Formula	Space group	System	Method	Remark	Result
Hf(NMe2)4 adsorbed on GaAs(100)-(2×2), ending in As dimers with one H each	-	not dissociated, surface concentration 0.78E14 cm-2	RPBE-D3//r2SCAN+rVV10	not checked against measurements	energy of adsorption, negative when adsorption is favorable -0.84 eV
nickel substituted on a Si site at the CSL interface between C54-type TiSi2(001) and Si-terminated 3C-SiC(111)	-	one solute atom per 0.59 nm², matched at 3:7 surface cells, rotated by 10.7°, SiC strained by 1.6% and 1%, with a the shortest axis and c the longest	RPBE	the same calculation in r2SCAN missed its lab check; an idealized interface, with no sites tried inside the SiC; includes a transfer of charge that parted faces wouldn't have	Rice-Wang embrittlement energy per solute atom, signed negative for embrittlers and positive for cohesion enhancers, solute ending up on the SiC fracture surface 1.75 eV
non-crystalline In-Ga oxide of metal composition In:Ga = 1:5	-	Ga atom (bonded to 4 O; 3.10 Å from the defect) at an O vacancy holding one H (charge +1; as H on metal; the missing O was bonded to 1 In and 2 Ga; nearest metals Ga at 1.7 Å, In at 2.1 Å, Ga at 2.3 Å, Ga at 3.2 Å and Ga at 3.4 Å)	LAK on r2SCAN geometries	such values missed their lab check; a learned potential made the glass	NQCC C_Q for Ga-71 11.7 MHz
Re_6 cluster supported on a MoS2 monolayer	-	no chemical reaction with the support	r2SCAN+rVV10	this method missed its lab check	ΔE(upright or heaped − flat-lying) -2.88 eV
(0001) surface of β-Si3N4 with NH2 and NH coverages of 6.0 and 6.0 nm⁻²	-	C atom (in C2CoNO3; bonded to O and Co; one of 2 alike) of the adsorbed product of the step Co(CO)3(NO) → Co(CO)2(NO)* + CO, coverage = 0.67/nm2	r2SCAN ΔSCF on r2SCAN+rVV10 geometries	its lab check passed, but had no case like this; the product may have lower forms; less sure, as electrons probably drifted into a level that the hole pulls down	E_B(C 1s) (adsorbate-free surface E_vac = 0, calibrated to one experimental line) 290.92 eV
Ru-on-Ru(0001) ALD (thermal, first reactant Ru(cod)(CO)3, second O2, third NH3)	-	doses: 10 Pa for 2 s then 100 Pa for 10 s then 100 Pa for 10 s, with 5 s purges, cod: 1,5-cyclooctadiene	a mean-field microkinetic model on r2SCAN+rVV10//rev-vdW-DF2 (worse than guessing on published processes)	this model missed its lab check; the model has no sink for the precursor's carbon, so any that stays limits growth; no growth of Ru, with solid C favoured; that may be false, as this functional puts deposition too far uphill; the cycles swing, perhaps falsely, and their mean is taken	net Ru loading per cycle at T = 300 °C 0.037 atoms/nm²
Ti3SiC2	P63/mmc	K on Si's site	PBEsol on r2SCAN geometries	not checked against measurements	K impurity formation energy, referenced to bulk K and bulk Si 4.72 eV
hydroxylated α-Al2O3(0001) surface with 15.3 nm⁻² of bridging OH	-	reaction O-Ta(NtBu)(NEt2)2* + H2O → O-Ta(NtBu)(NEt2)(OH)* + HNEt2 (co-reactant's ligand exchange; following O-H* + Ta(NtBu)(NEt2)3 → O-Ta(NtBu)(NEt2)2* + HNEt2; the grafted Ta is bonded to one O and two OH of the surface), cell area 1.37 nm²	transition-state theory on RPBE//r2SCAN+rVV10	r2SCAN+rVV10 missed its lab check on barriers; a higher saddle may lie on the way; a lower path may exist	log10 of the barrier-crossing rate in s⁻¹ per vacant site from the gas phase at 100 °C and 1 Torr -10.8; log10 of the barrier-crossing rate in s⁻¹ per vacant site from the gas phase at 200 °C and 1 Torr -8.1; log10 of the barrier-crossing rate in s⁻¹ per vacant site from the gas phase at 300 °C and 1 Torr -6.3; log10 of the barrier-crossing rate in s⁻¹ per vacant site from the gas phase at 400 °C and 1 Torr -5.1; lg(k/s⁻¹) for passage over the barrier from the adsorbed state at 100 °C -2.0
AlN	No. 216	Sc substituting for Al at an intrinsic stacking fault (ISF) on (111), net charge 0, measured from its energy on the bulk site	PBEsol on rescaled r2SCAN geometries (VASP)	not checked against measurements	E_site at d = 0.3 Å from the fault center (cation-face side, hexagonal layer) -0.050 eV; E_site (hexagonal stacking, 2.2 Å from the fault midplane toward the anion face) 0.017 eV; E_site at d = 2.8 Å from the fault center (cation-face side, cubic layer) -0.083 eV
conversion of aqueous [Zr(C2H5NO2)(OH)2(H2O)4]²⁺ to [Zr(C2H4NO2)(OH)2(H2O)3]⁺ and H⁺ accompanied by loss of one H2O	-	ligand, in any protonation state: glycinate	ωB97M-V/SMD//B3LYP-D4 with no outer waters and a literature proton hydration energy	this method missed its lab check; the method's mean absolute error on like measurements is 4.1 log units	pK_a at 25 °C -2.0; standard molar Gibbs energy of reaction at 25 °C -11.3 kJ/mol
non-crystalline Ga-Zn oxide of metal composition Ga:Zn = 2:1	-	O atom (of a hydroxyl; neighbours Ga at 1.89 Å (which has 4 O), Zn at 2.03 Å (4 O), Zn at 2.35 Å (3 O); H at 1.002 Å; 1.0 Å from the defect) at interstitial H (charge -1; as a hydroxyl; nearest metals Ga at 2.5 Å, Zn at 2.5 Å, Zn at 2.5 Å, Zn at 2.6 Å and Ga at 2.7 Å)	HSE06 ΔSCF on r2SCAN geometries	a learned potential made the glass; metals trap two of the electrons; includes a lasting rearrangement of the glass; without the cell's charged background, about 0.2 eV higher per unit of positive charge	O 1s core-level binding energy shift relative to the O average in the defect-free film 1.35 eV
surface reaction SiH2I2* → SiHI2* + H* on the (100) face of δ-Ni2Si (lattice axes ordered b < a < c) with Ni termination and 22.9 preadsorbed Ni per nm²	-	supercell area of 1.05 nm²	harmonic transition-state theory on rev-vdW-DF2	this method missed its lab check on clean surfaces' barriers; the saddle is mainly another motion than the bond's breaking; further bonds break past the saddle	log10 of the probability of reaction per surface impingement from the gas at 300 °C 0.0
the reaction Si3H8* → SiH3SiHSiH3* + H* on Co/Si-terminated CoSi(100) precovered with 3.4 CO per nm²	-	1.17 nm² cell	optB88-vdW//rev-vdW-DF2	the same calculation in rev-vdW-DF2 missed its lab check on clean surfaces' barriers; the barrier may be too low, as DFT didn't follow the whole path; the clean surface's value is doubtful	ΔE_TS relative to the clean surface (gas-phase reference for both) 0.74 eV
I loss from SiH2I2* to give SiH2I* and I* on the Si-terminated (110) facet of Mo3Si already carrying 8.9 Cl adatoms per nm²	-	supercell area of 1.35 nm²	harmonic transition-state theory on r2SCAN+rVV10//rev-vdW-DF2	the same calculation in rev-vdW-DF2 missed its lab check on clean surfaces' barriers; it may split as it lands; the layer rearranges into a higher form than its reference, and a lower one may exist	log10(k_f/s⁻¹) at 200 °C -21.8; log10(k_f/s⁻¹) at 300 °C -15.9; log10(k_f/s⁻¹) at 400 °C -11.8
Al8SbAs7	No. 216	point defect Cl_{i}, ordered phase of the alloy	r2SCAN with HSE06 band edges	a lower state may be missing	maximum stable charge state, q_max 1 e; minimum stable charge q_min -1 e
beta-Ga2O3(010) bearing 5.8 terminal OH/nm² and 5.8 bridging OH/nm²	-	etch step *Ga + *OH + HI(g) → *Ga-I + H2O(g) (HI turning OH into H2O), cell area 1.37 nm²	HSE06-D3(BJ)//r2SCAN+rVV10	-	calculated band gap of the thin slab before the reaction step, including surface states 4.62 eV; vacuum-aligned HOMO level of the starting slab -7.80 eV; lowest unoccupied orbital energy of the initial slab on the absolute vacuum scale -3.18 eV; calculated gap between the highest occupied and lowest unoccupied levels of the thin slab, surface states included, after the step and loss of any gaseous product 3.07 eV; slab HOMO energy vs. vacuum after reaction, with any gas-phase product removed -6.78 eV; position of the slab's lowest empty electronic level after the step and loss of any gaseous product (vacuum level set to zero) -3.70 eV